First-principles data

Compound & System & Method & Net spin on all the In atoms [electrons] & Net spin on all the Mg atoms [electrons] & Net spin on all the N atoms [electrons] & Net spin on all the O atoms [electrons] \\
\hline
cubic diindium trioxide & defect pair of Mg substituting for In and N substituting for O, charge state +1, total spin 1/2, In site with CN = 6 (avg. In–O 2.19 Å), point group ≈ C1 & DD-PBE0 on HSE06 geometries & 0.00 & 0.01 & 0.68 & 0.31 \\